At the learned potential, on a structure that it relaxed and DFT didn't level, the (40-41) face of calcium magnesium rhodium phosphide (CaMg3Rh7P6) (No. 166) shows a ΔE_O* (MLFF energy and relaxation, not DFT-relaxed) of -0.32 eV.

At the r2SCAN level, thorium zirconium oxide (Th3ZrO8) (No. 221) shows a bulk elastic modulus of 209 GPa.

According to HSE06, magnesium aluminum telluride (MgAl2Te4) (No. 7) has a theoretical min. direct gap of 2.94 eV and a theoretical band gap including spin-orbit coupling of 2.50 eV.

At the r2SCAN+rVV10 level, Al2CS (No. 33) shows a shear modulus μ of 73 GPa and a Young's modulus (Y) of 183 GPa.